Relaxed structures from a DFT study of interstitial H near the interface of SiO2 on relaxed Si0.25Ge0.75(001)

They can include metastable forms and reference structures, such as a clean host or a free molecule. Learned potentials proposed many of the starting structures, and made any amorphous part.

A periodic cell (Ge70H5O72Si66, net moment 1 μB), relaxed in r2SCAN:
213
Lattice="11.2212 0 0 0 11.2212 0 0.0683 0.5976 30.4881" pbc="T T T"
O 10.592 5.559 0.099
O 11.155 0.325 0.349
O 3.586 11.136 0.435
Ge 6.689 1.186 0.495
Ge 1.683 7.432 0.474
O 5.384 9.309 0.455
Si 4.807 4.828 0.709
Si 6.691 6.391 0.717
Si 0.985 1.496 0.812
Si 10.096 10.384 0.822
Si 9.644 4.495 0.883
Si 5.894 8.382 1.712
Si 2.778 0.387 1.817
Ge 5.685 2.947 1.924
Ge 2.918 5.825 1.863
Ge 8.357 0.2 2.026
Ge 0.113 8.653 1.952
Ge 11.057 3.042 2.104
Ge 8.322 5.755 2.312
Ge 4.192 1.613 3.324
Ge 1.463 4.416 3.319
Ge 4.31 7.275 3.277
Ge 7.058 9.836 3.316
Ge 1.596 10.034 3.308
Ge 9.873 7.276 3.406
Ge 9.722 1.604 3.519
Ge 7.025 4.204 3.587
Ge 0.051 0.14 4.742
Ge 5.607 0.103 4.695
Si 2.837 3.017 4.736
Si 2.929 8.634 4.741
Ge 0.043 5.795 4.769
Ge 5.575 5.757 4.784
Si 8.491 8.62 4.805
Si 8.448 2.95 4.988
Ge 1.459 1.601 6.121
Ge 1.484 7.234 6.117
Ge 7.068 7.19 6.13
Ge 7.014 1.506 6.207
Si 4.17 4.375 6.156
Si 9.873 4.392 6.197
Si 4.244 9.986 6.154
Si 9.867 9.976 6.156
Ge 2.866 0.171 7.548
Ge 5.587 2.995 7.544
Ge 5.648 8.613 7.543
Ge 0.062 3.001 7.552
Ge 2.829 5.785 7.556
Ge 8.479 5.799 7.559
Ge 0.041 8.604 7.553
Ge 8.498 11.346 7.575
Ge 4.226 1.593 9.017
Ge 9.92 1.552 8.972
Ge 1.453 4.372 9.004
Ge 7.023 4.416 8.956
Ge 4.224 7.215 8.969
Ge 9.845 7.211 9.004
Ge 1.471 9.975 8.994
Ge 7.068 9.973 9.006
H 7.444 1.988 9.275
Si 8.355 2.856 10.274
Si 2.851 3 10.399
Ge 11.198 5.723 10.399
Ge 5.596 5.788 10.387
Si 2.848 8.576 10.389
Si 8.44 8.595 10.394
Ge 0.058 11.363 10.426
Ge 5.637 11.376 10.428
Si 9.784 4.292 11.743
Si 9.811 9.965 11.744
Ge 1.475 1.614 11.804
Si 4.215 4.372 11.77
Ge 1.438 7.143 11.754
Ge 7.032 7.194 11.775
Si 4.226 9.951 11.757
Ge 7.062 1.577 11.86
Ge 8.414 5.705 13.128
Ge 11.178 8.537 13.088
Ge 11.224 3.002 13.201
Ge 5.641 3.062 13.189
Ge 2.819 5.712 13.204
Ge 5.582 8.572 13.195
Ge 2.906 11.381 13.158
Ge 8.491 11.35 13.214
Ge 1.386 9.953 14.421
Ge 9.831 7.072 14.543
Ge 4.33 1.602 14.595
Ge 9.846 1.598 14.646
Ge 4.134 7.182 14.636
Ge 7.08 9.908 14.595
Ge 1.436 4.335 14.721
Ge 6.996 4.466 14.693
Si 8.504 8.507 15.933
Si 2.661 8.592 15.918
Si 8.427 3.02 15.989
Ge 0.082 11.34 15.961
Ge 5.756 11.364 16.009
Si 2.867 2.865 16.055
Ge 11.237 5.811 16.132
Ge 5.557 5.92 16.149
Ge 3.768 10.363 17.038
Si 2.036 0.85 17.138
Si 10.305 9.501 17.109
Si 7.216 1.551 17.344
Si 0.833 7.829 17.255
Si 4.258 4.294 17.385
Si 7.054 7.382 17.437
Ge 9.901 4.206 17.492
H 10.921 3.163 17.973
O 8.428 0.902 18.281
O 7.729 6.268 18.404
Si 5.548 2.667 18.546
O 3.3 5.081 18.51
O 6.491 8.55 18.464
H 3.968 10.001 18.506
O 9.884 9.927 18.649
O 1.861 0.796 18.799
O 1.028 7.703 18.905
O 4.367 1.604 18.98
Si 8.883 5.502 19.235
Si 9.011 11.081 19.375
Si 2.931 1.585 19.727
O 0.894 5.221 19.665
Si 2.384 4.625 19.769
O 9.946 6.614 19.775
O 2.278 3.041 19.852
O 6.221 3.178 19.93
Si 0.327 6.708 19.974
Si 6.655 9.164 19.958
O 7.705 10.386 20.044
O 9.976 0.614 20.459
O 8.162 4.827 20.53
O 5.212 9.696 20.501
Si 6.711 4.272 20.995
O 5.588 5.437 21.039
O 7.152 8.011 21.004
O 3.194 0.999 21.194
O 2.99 5.117 21.174
O 3.962 7.513 21.262
O 0.672 7.165 21.48
Si 4.227 5.981 21.705
Si 4.417 8.99 21.736
Si 10.56 11.465 21.936
O 3.125 9.828 22.205
O 10.053 9.95 22.155
O 0.949 11.455 22.185
O 6.844 3.51 22.399
Si 2.557 11.344 22.381
Si 6.937 7.99 22.614
O 5.531 8.77 22.921
O 9.901 1.24 23.02
Si 0.51 6.908 23.064
O 6.91 6.473 23.158
O 4.235 5.841 23.316
O 11.029 5.487 23.375
O 8.142 8.689 23.386
Si 9.666 9.148 23.492
O 10.749 7.997 23.719
O 3.094 0.646 23.817
O 1.937 7.002 23.8
Si 6.567 3.059 23.919
O 5.182 2.25 24.064
Si 9.324 1.959 24.345
O 9.843 3.465 24.344
O 7.712 2.005 24.35
Si 3.216 6.309 24.488
Si 10.143 5 24.639
Si 7.184 5.929 24.665
O 6.581 4.426 24.811
O 8.786 5.856 24.843
O 9.689 10.088 24.768
Si 4.079 1.387 24.872
O 2.802 5.01 25.338
O 3.933 7.392 25.443
O 9.813 1.232 25.709
O 3.18 2.434 25.703
O 6.531 6.999 25.706
O 4.771 11.588 25.94
O 10.991 5.14 26
Si 10.236 10.922 25.996
O 0.63 10.801 26.113
Si 3.221 3.879 26.403
Si 5.194 7.599 26.438
O 5.227 9.166 26.867
O 4.663 4.191 27.058
Si 4.521 10.595 27.212
O 9.591 10.3 27.346
O 2.914 10.45 27.376
Si 1.432 11.043 27.505
O 2.193 3.863 27.625
Si 10.743 5.092 27.588
O 1.332 1.394 27.826
O 5.009 6.716 27.784
O 9.239 5.602 27.933
O 10.95 3.576 28.165
Si 5.245 5.164 28.204
O 6.811 4.77 28.317
O 0.591 6.117 28.261
Si 1.187 2.886 28.399
O 5.056 11.18 28.646
Si 10.304 9.762 28.694
O 0.644 10.234 28.669
O 10.341 8.165 28.88
Si 8.079 5.445 29.047
Si 0.189 7.091 29.498
O 4.531 4.963 29.642
H 7.444 2.33 29.738
O 7.542 6.844 29.72
O 9.498 10.409 29.93
O 1.581 2.862 29.959
O 8.676 4.488 30.232
Si 5.113 11.353 30.283
H 2.756 9.051 30.431

A periodic cell (Ge70H5O72Si66, charge -1), relaxed in r2SCAN:
213
Lattice="11.2212 0 0 0 11.2212 0 0.0683 0.5976 30.4881" pbc="T T T"
O 10.577 5.556 0.082
O 11.155 0.324 0.338
O 5.381 9.306 0.446
O 3.582 11.136 0.428
Ge 6.688 1.188 0.493
Ge 1.68 7.431 0.478
Si 4.806 4.83 0.711
Si 6.689 6.393 0.719
Si 0.984 1.493 0.813
Si 10.097 10.385 0.823
Si 9.638 4.49 0.88
Si 5.893 8.386 1.712
Si 2.777 0.385 1.817
Ge 5.684 2.949 1.924
Ge 2.917 5.827 1.867
Ge 8.357 0.204 2.025
Ge 0.112 8.654 1.956
Ge 11.055 3.043 2.1
Ge 8.32 5.751 2.31
Ge 4.191 1.614 3.322
Ge 1.456 4.419 3.32
Ge 4.311 7.28 3.279
Ge 7.055 9.841 3.313
Ge 1.596 10.038 3.311
Ge 9.871 7.271 3.406
Ge 9.722 1.606 3.523
Ge 7.021 4.205 3.592
Ge 0.05 0.141 4.749
Ge 5.612 0.114 4.698
Si 2.834 3.019 4.729
Si 2.93 8.639 4.746
Ge 0.038 5.795 4.778
Ge 5.572 5.76 4.792
Si 8.489 8.621 4.796
Si 8.447 2.953 4.994
Ge 1.463 1.608 6.117
Ge 1.484 7.237 6.123
Ge 7.072 7.198 6.126
Ge 7.016 1.509 6.22
Si 4.163 4.371 6.157
Si 9.87 4.394 6.211
Si 4.248 9.994 6.156
Si 9.861 9.969 6.155
Ge 5.652 8.618 7.545
Ge 2.867 0.179 7.551
Ge 0.071 2.998 7.557
Ge 5.587 3.003 7.55
Ge 2.827 5.786 7.562
Ge 8.47 5.812 7.564
Ge 0.039 8.605 7.559
Ge 8.501 11.344 7.577
Ge 9.932 1.547 8.961
Ge 4.229 1.595 9.024
Ge 1.443 4.386 9.015
Ge 7.014 4.434 8.952
Ge 4.22 7.225 8.972
Ge 9.853 7.205 9.016
Ge 1.473 9.98 8.998
Ge 7.065 9.978 9.012
H 7.297 1.817 9.152
Si 8.195 2.705 10.1
Si 2.851 3.007 10.398
Ge 11.16 5.689 10.434
Ge 5.603 5.806 10.381
Si 2.837 8.574 10.393
Si 8.442 8.599 10.393
Ge 0.068 11.377 10.42
Ge 5.623 11.365 10.441
Si 9.688 4.188 11.661
Ge 1.421 7.131 11.742
Si 9.814 9.978 11.739
Ge 1.472 1.63 11.813
Si 4.223 4.38 11.765
Ge 7.045 7.193 11.784
Si 4.217 9.945 11.761
Ge 7.051 1.572 11.858
Ge 8.446 5.685 13.1
Ge 11.174 8.54 13.082
Ge 11.202 3.039 13.174
Ge 5.648 3.064 13.187
Ge 2.816 5.714 13.2
Ge 5.586 8.573 13.195
Ge 2.902 11.388 13.158
Ge 8.49 11.363 13.213
Ge 1.381 9.958 14.417
Ge 9.819 7.076 14.533
Ge 4.326 1.613 14.592
Ge 9.858 1.612 14.633
Ge 4.134 7.184 14.632
Ge 7.084 9.913 14.592
Ge 1.43 4.328 14.713
Ge 7.004 4.48 14.679
Si 8.504 8.512 15.933
Si 2.659 8.596 15.914
Si 8.424 3.022 15.979
Ge 0.08 11.348 15.959
Ge 5.753 11.367 16.002
Si 2.864 2.87 16.057
Ge 11.237 5.82 16.12
Ge 5.56 5.922 16.144
Ge 3.765 10.368 17.035
Si 2.035 0.856 17.138
Si 10.306 9.506 17.104
Si 0.831 7.832 17.249
Si 7.214 1.554 17.334
Si 4.26 4.297 17.382
Si 7.053 7.387 17.435
Ge 9.896 4.216 17.48
H 10.912 3.178 17.983
O 8.418 0.904 18.288
O 7.72 6.282 18.422
Si 5.551 2.672 18.537
O 3.303 5.076 18.521
O 6.488 8.557 18.467
H 3.958 10.003 18.505
O 9.888 9.931 18.652
O 1.861 0.801 18.805
O 1.03 7.706 18.904
O 4.371 1.616 18.996
Si 8.883 5.507 19.228
Si 9.011 11.082 19.371
Si 2.932 1.589 19.729
O 0.893 5.223 19.676
Si 2.383 4.625 19.775
O 9.945 6.618 19.78
O 2.276 3.043 19.88
O 6.236 3.18 19.921
Si 0.326 6.713 19.969
Si 6.659 9.167 19.957
O 7.714 10.383 20.057
O 9.977 0.616 20.46
O 8.168 4.837 20.536
O 5.219 9.703 20.512
Si 6.718 4.273 20.986
O 5.588 5.432 21.04
O 7.15 8.011 21.005
O 3.194 0.995 21.197
O 2.986 5.125 21.181
O 3.972 7.515 21.269
O 0.667 7.174 21.478
Si 4.23 5.981 21.705
Si 4.424 8.993 21.741
Si 10.561 11.465 21.932
O 3.131 9.826 22.214
O 10.051 9.951 22.157
O 0.949 11.448 22.19
O 6.847 3.511 22.394
Si 2.559 11.342 22.381
Si 6.94 7.988 22.612
O 5.538 8.773 22.929
O 9.907 1.242 23.019
Si 0.51 6.913 23.059
O 6.907 6.47 23.155
O 4.239 5.839 23.319
O 11.025 5.495 23.374
O 8.149 8.675 23.387
Si 9.668 9.149 23.493
O 10.76 8.006 23.726
O 3.093 0.646 23.818
O 1.938 7.001 23.795
Si 6.57 3.059 23.911
O 5.184 2.249 24.058
O 7.713 2.003 24.344
Si 9.325 1.961 24.34
O 9.839 3.469 24.338
Si 3.215 6.308 24.485
Si 10.14 5.004 24.637
Si 7.181 5.928 24.662
O 6.582 4.423 24.807
O 8.783 5.859 24.84
O 9.678 10.094 24.767
Si 4.082 1.39 24.869
O 2.796 5.011 25.336
O 3.929 7.393 25.442
O 9.814 1.237 25.706
O 3.185 2.439 25.699
O 6.526 6.998 25.702
O 4.776 11.593 25.938
O 10.987 5.14 25.998
Si 10.234 10.925 25.994
O 0.627 10.8 26.103
Si 3.219 3.883 26.402
Si 5.19 7.601 26.436
O 5.225 9.169 26.858
O 4.66 4.202 27.054
Si 4.521 10.599 27.21
O 9.592 10.305 27.344
O 2.913 10.454 27.358
Si 1.431 11.046 27.495
O 2.191 3.862 27.621
Si 10.74 5.094 27.588
O 1.329 1.397 27.808
O 5.005 6.721 27.782
O 9.234 5.601 27.926
O 10.949 3.576 28.159
Si 5.244 5.17 28.206
O 6.809 4.776 28.307
O 0.59 6.117 28.255
Si 1.184 2.885 28.397
O 5.051 11.181 28.642
Si 10.307 9.763 28.692
O 0.647 10.237 28.658
O 10.345 8.165 28.864
Si 8.077 5.447 29.046
Si 0.188 7.091 29.497
O 4.529 4.967 29.639
H 7.434 2.322 29.725
O 7.539 6.845 29.715
O 9.502 10.408 29.926
O 1.581 2.854 29.953
O 8.671 4.483 30.223
Si 5.111 11.354 30.285
H 2.747 9.046 30.414

A periodic cell (Ge70H5O72Si66, charge -1), relaxed in r2SCAN:
213
Lattice="11.2212 0 0 0 11.2212 0 0.0683 0.5976 30.4881" pbc="T T T"
O 10.582 5.564 0.085
O 11.148 0.326 0.347
O 5.383 9.308 0.448
O 3.58 11.135 0.432
Ge 6.684 1.187 0.499
Ge 1.677 7.43 0.48
Si 4.804 4.827 0.716
Si 6.687 6.392 0.725
Si 0.98 1.494 0.818
Si 10.091 10.385 0.829
Si 9.645 4.502 0.888
Si 5.886 8.384 1.716
Si 2.772 0.381 1.82
Ge 5.681 2.947 1.931
Ge 2.911 5.822 1.868
Ge 8.352 0.203 2.033
Ge 0.105 8.649 1.957
Ge 11.06 3.049 2.106
Ge 8.323 5.761 2.317
Ge 4.184 1.612 3.328
Ge 1.464 4.417 3.337
Ge 4.297 7.278 3.276
Ge 7.052 9.835 3.321
Ge 1.59 10.028 3.308
Ge 9.867 7.283 3.426
Ge 9.719 1.614 3.519
Ge 7.026 4.206 3.588
Ge 0.047 0.144 4.731
Ge 5.597 0.099 4.697
Si 2.917 8.63 4.749
Si 2.835 3.009 4.756
Ge 0.033 5.792 4.784
Ge 5.573 5.762 4.774
Si 8.476 8.624 4.824
Si 8.452 2.961 4.995
Ge 1.441 1.593 6.126
Ge 1.476 7.232 6.135
Ge 7.056 7.175 6.137
Ge 7.009 1.506 6.196
Si 4.189 4.376 6.16
Si 9.871 4.396 6.224
Si 4.235 9.983 6.161
Si 9.861 10.001 6.158
Ge 2.852 0.166 7.546
Ge 5.637 8.603 7.538
Ge 0.05 2.985 7.569
Ge 5.596 2.979 7.558
Ge 2.853 5.785 7.56
Ge 8.459 5.79 7.582
Ge 0.036 8.637 7.554
Ge 8.475 11.359 7.587
Ge 4.218 1.581 9.012
Ge 9.854 1.589 9.001
Ge 1.517 4.326 8.981
Ge 7.056 4.35 8.992
Ge 4.224 7.223 8.988
Ge 9.793 7.288 8.977
Ge 1.475 9.979 9.014
Ge 7.043 9.974 9
H 9.988 4.547 9.105
Ge 10.948 5.484 10.142
Si 2.882 2.993 10.409
Si 8.469 2.974 10.395
Ge 5.604 5.759 10.375
Si 2.821 8.553 10.423
Si 8.423 8.633 10.4
Ge 0.026 11.376 10.414
Ge 5.623 11.371 10.407
Ge 1.328 7.021 11.61
Si 4.219 9.948 11.747
Ge 1.464 1.621 11.796
Ge 7.077 1.596 11.779
Si 4.218 4.379 11.786
Ge 7.035 7.185 11.764
Si 9.814 9.97 11.757
Si 9.78 4.286 11.855
Ge 11.208 8.507 13.032
Ge 2.899 11.38 13.148
Ge 11.249 3.004 13.249
Ge 5.658 3.052 13.162
Ge 2.791 5.747 13.16
Ge 8.414 5.732 13.172
Ge 5.581 8.568 13.183
Ge 8.479 11.371 13.185
Ge 1.375 9.941 14.396
Ge 9.845 7.11 14.543
Ge 4.334 1.607 14.575
Ge 9.841 1.592 14.646
Ge 4.124 7.175 14.618
Ge 7.083 9.917 14.574
Ge 1.47 4.354 14.723
Ge 6.985 4.463 14.695
Si 8.51 8.529 15.932
Si 2.658 8.593 15.903
Si 2.884 2.874 16.049
Si 8.426 3.023 15.987
Ge 0.082 11.333 15.951
Ge 5.754 11.365 15.993
Ge 11.245 5.822 16.124
Ge 5.551 5.926 16.145
Ge 3.764 10.366 17.021
Si 2.037 0.857 17.12
Si 10.311 9.505 17.114
Si 7.214 1.549 17.333
Si 0.838 7.832 17.253
Si 4.266 4.3 17.388
Si 7.057 7.39 17.425
Ge 9.902 4.217 17.48
H 10.918 3.177 17.981
O 8.42 0.901 18.285
O 7.734 6.288 18.408
Si 5.556 2.672 18.539
O 3.301 5.073 18.524
O 6.489 8.556 18.462
H 3.959 10.01 18.493
O 9.895 9.933 18.661
O 1.864 0.804 18.788
O 1.04 7.705 18.908
O 4.372 1.618 18.99
Si 8.888 5.511 19.225
Si 9.011 11.083 19.373
Si 2.932 1.587 19.72
O 0.893 5.222 19.68
Si 2.382 4.621 19.778
O 9.95 6.622 19.779
O 2.271 3.038 19.878
O 6.241 3.175 19.925
Si 0.331 6.714 19.971
Si 6.656 9.166 19.952
O 7.71 10.384 20.053
O 9.973 0.621 20.462
O 8.167 4.842 20.529
O 5.214 9.698 20.505
Si 6.721 4.273 20.986
O 5.588 5.429 21.041
O 7.149 8.011 21.002
O 3.194 0.988 21.186
O 2.986 5.119 21.184
O 3.969 7.511 21.27
O 0.671 7.176 21.481
Si 4.229 5.977 21.707
Si 4.422 8.991 21.737
Si 10.561 11.47 21.933
O 3.129 9.825 22.213
O 10.052 9.956 22.16
O 0.95 11.452 22.189
O 6.855 3.513 22.396
Si 2.56 11.342 22.376
Si 6.939 7.99 22.609
O 5.537 8.776 22.925
O 9.909 1.246 23.022
Si 0.512 6.917 23.062
O 6.906 6.473 23.157
O 4.238 5.839 23.321
O 11.026 5.498 23.377
O 8.149 8.678 23.384
Si 9.668 9.152 23.494
O 10.761 8.01 23.728
O 3.097 0.65 23.812
O 1.939 7.004 23.8
Si 6.573 3.062 23.912
O 5.188 2.251 24.058
O 7.715 2.006 24.349
Si 9.328 1.965 24.344
O 9.841 3.473 24.342
Si 3.217 6.31 24.488
Si 10.141 5.008 24.639
Si 7.182 5.932 24.663
O 6.583 4.426 24.809
O 8.784 5.862 24.842
O 9.674 10.095 24.771
Si 4.083 1.39 24.867
O 2.799 5.013 25.341
O 3.932 7.394 25.445
O 9.817 1.24 25.708
O 3.187 2.44 25.698
O 6.529 7.001 25.705
O 4.774 11.592 25.937
O 10.986 5.144 26.002
Si 10.233 10.927 25.996
O 0.626 10.798 26.106
Si 3.223 3.882 26.405
Si 5.193 7.602 26.44
O 5.226 9.17 26.863
O 4.665 4.199 27.057
Si 4.521 10.6 27.212
O 9.589 10.311 27.348
O 2.912 10.454 27.362
Si 1.43 11.046 27.498
O 2.195 3.861 27.626
Si 10.74 5.096 27.592
O 1.328 1.398 27.807
O 5.01 6.72 27.784
O 9.235 5.601 27.933
O 10.951 3.578 28.162
Si 5.247 5.168 28.21
O 6.812 4.772 28.316
O 0.591 6.121 28.256
Si 1.186 2.885 28.4
O 5.051 11.184 28.644
Si 10.304 9.768 28.696
O 0.644 10.242 28.663
O 10.344 8.169 28.864
Si 8.078 5.447 29.055
Si 0.189 7.098 29.496
O 4.53 4.965 29.643
H 7.431 2.325 29.733
O 7.537 6.845 29.721
O 9.498 10.41 29.93
O 1.579 2.851 29.956
O 8.677 4.489 30.235
Si 5.11 11.355 30.287
H 2.746 9.048 30.428

A periodic cell (Ge70H5O72Si66, charge +1), relaxed in HSE06:
213
Lattice="11.2212 0 0 0 11.2212 0 0.0683 0.5976 30.4881" pbc="T T T"
O 10.565 5.583 0.119
O 11.139 0.313 0.364
Ge 6.673 1.179 0.479
Ge 1.665 7.428 0.464
O 5.374 9.303 0.458
O 3.583 11.121 0.45
Si 4.793 4.831 0.712
Si 6.679 6.383 0.723
Si 0.97 1.487 0.792
Si 10.084 10.37 0.818
Si 9.628 4.505 0.887
Si 5.882 8.374 1.705
Si 2.76 0.384 1.808
Ge 5.669 2.939 1.91
Ge 2.9 5.827 1.856
Ge 8.341 0.2 2.008
Ge 0.105 8.646 1.95
Ge 11.047 3.041 2.089
Ge 8.308 5.76 2.325
Ge 4.17 1.616 3.314
Ge 1.448 4.415 3.304
Ge 4.29 7.275 3.268
Ge 7.049 9.833 3.299
Ge 1.581 10.033 3.304
Ge 9.862 7.284 3.409
Ge 9.709 1.6 3.501
Ge 7.007 4.192 3.573
Ge 0.035 0.141 4.732
Si 2.805 3.011 4.724
Si 2.916 8.633 4.734
Ge 5.581 11.308 4.664
Ge 0.032 5.792 4.757
Ge 5.561 5.751 4.762
Si 8.483 8.64 4.799
Si 8.436 2.947 4.971
Ge 1.433 1.601 6.12
Si 4.136 4.38 6.127
Ge 1.469 7.232 6.107
Ge 7.049 7.205 6.094
Si 4.229 9.985 6.143
Ge 7.005 1.48 6.16
Si 9.868 4.377 6.177
Si 9.857 9.991 6.162
Ge 2.844 0.162 7.535
Ge 5.511 2.913 7.47
Ge 8.51 5.84 7.507
Ge 0.031 8.602 7.549
Ge 5.632 8.608 7.526
Ge 0.04 2.999 7.562
Ge 2.81 5.782 7.551
Ge 8.454 11.34 7.575
Ge 6.784 4.602 8.691
Ge 9.893 1.532 8.968
Ge 4.195 1.571 9.025
Ge 1.45 4.362 9.004
Ge 4.188 7.238 8.956
Ge 9.847 7.213 9.02
Ge 7.058 9.945 8.998
Ge 1.461 9.972 8.995
H 7.733 3.684 9.761
Si 2.843 2.995 10.405
Ge 11.235 5.741 10.403
Ge 5.548 5.823 10.402
Si 2.849 8.601 10.399
Si 8.442 8.594 10.401
Ge 0.053 11.355 10.428
Ge 5.646 11.365 10.4
Si 8.685 2.765 10.606
Ge 1.481 1.601 11.813
Si 9.896 4.347 11.849
Si 4.216 4.353 11.773
Ge 1.466 7.154 11.768
Ge 7.053 7.182 11.777
Si 4.249 9.955 11.763
Si 9.822 9.952 11.752
Ge 7.069 1.535 11.859
Ge 11.195 8.535 13.1
Ge 5.669 3.059 13.178
Ge 2.841 5.709 13.215
Ge 8.429 5.715 13.164
Ge 5.598 8.563 13.199
Ge 8.509 11.327 13.229
Ge 2.926 11.376 13.164
Ge 0.068 2.994 13.267
Ge 1.404 9.952 14.429
Ge 4.354 1.599 14.589
Ge 9.85 7.082 14.566
Ge 4.15 7.182 14.649
Ge 7.095 9.894 14.608
Ge 9.855 1.595 14.66
Ge 7.012 4.454 14.705
Ge 1.48 4.344 14.763
Si 8.525 8.51 15.95
Si 2.671 8.592 15.928
Si 8.444 3.016 16.006
Ge 0.103 11.341 15.961
Ge 5.772 11.363 16.006
Si 2.912 2.865 16.059
Ge 11.25 5.811 16.151
Ge 5.578 5.915 16.154
Ge 3.785 10.368 17.036
Si 2.062 0.859 17.13
Si 10.324 9.51 17.116
Si 0.842 7.833 17.267
Si 7.225 1.549 17.353
Si 4.285 4.29 17.397
Si 7.078 7.373 17.444
Ge 9.926 4.194 17.508
H 10.948 3.143 17.966
O 8.43 0.899 18.285
O 7.764 6.248 18.381
O 3.308 5.08 18.492
O 6.508 8.53 18.465
H 3.992 10.008 18.504
Si 5.56 2.663 18.559
O 9.901 9.946 18.644
O 1.875 0.812 18.782
O 1.027 7.707 18.91
O 4.371 1.607 18.971
Si 8.898 5.492 19.245
Si 9.018 11.082 19.383
O 0.909 5.228 19.647
Si 2.938 1.594 19.723
O 2.293 3.052 19.837
Si 2.398 4.633 19.759
O 9.958 6.603 19.777
O 6.239 3.17 19.932
Si 0.336 6.706 19.982
Si 6.663 9.154 19.958
O 7.715 10.373 20.03
O 9.976 0.616 20.465
O 8.165 4.819 20.525
O 5.217 9.688 20.479
Si 6.72 4.259 21.004
O 7.154 8.01 21.007
O 5.594 5.417 21.053
O 3.194 1.01 21.185
O 3.004 5.131 21.153
O 3.991 7.513 21.273
O 0.674 7.155 21.485
Si 4.238 5.98 21.711
Si 4.431 8.999 21.729
Si 10.57 11.474 21.942
O 3.138 9.839 22.183
O 10.064 9.963 22.168
O 0.959 11.462 22.175
O 6.861 3.492 22.399
Si 2.564 11.349 22.373
Si 6.94 8.003 22.616
O 5.547 8.806 22.912
O 9.918 1.251 23.021
Si 0.509 6.912 23.071
O 6.89 6.492 23.167
O 4.218 5.831 23.317
O 11.023 5.497 23.383
O 8.154 8.688 23.374
Si 9.671 9.155 23.495
O 10.758 8.009 23.717
O 3.103 0.646 23.806
O 1.933 7.004 23.808
Si 6.58 3.05 23.92
O 5.208 2.221 24.061
Si 9.344 1.963 24.35
O 7.735 2.017 24.36
O 9.875 3.462 24.355
Si 3.209 6.308 24.491
Si 10.139 5.003 24.64
Si 7.172 5.926 24.663
O 6.567 4.424 24.797
O 8.771 5.839 24.83
O 9.672 10.081 24.779
Si 4.089 1.381 24.863
O 2.799 5.015 25.348
O 3.936 7.387 25.441
O 9.828 1.227 25.708
O 3.199 2.442 25.682
O 6.528 6.988 25.715
O 4.754 11.579 25.944
O 10.969 5.161 26.009
Si 10.23 10.915 25.998
O 0.62 10.772 26.115
Si 3.218 3.876 26.398
Si 5.192 7.595 26.438
O 5.222 9.159 26.868
O 4.648 4.191 27.076
Si 4.509 10.582 27.208
O 9.58 10.308 27.351
O 2.905 10.431 27.381
Si 1.424 11.023 27.5
O 2.179 3.841 27.609
Si 10.725 5.078 27.59
O 1.324 1.373 27.81
O 5.006 6.716 27.785
O 9.225 5.584 27.952
O 10.937 3.556 28.143
Si 5.231 5.168 28.211
O 6.791 4.762 28.344
O 0.572 6.088 28.285
Si 1.171 2.865 28.374
O 5.039 11.167 28.647
Si 10.297 9.756 28.686
O 0.635 10.227 28.671
O 10.335 8.159 28.862
Si 8.063 5.437 29.058
Si 0.163 7.083 29.493
H 7.428 2.337 29.728
O 4.514 4.982 29.65
O 7.53 6.835 29.736
O 1.555 2.841 29.937
O 9.494 10.386 29.933
O 8.66 4.488 30.251
Si 5.097 11.339 30.276
H 2.744 9.045 30.431
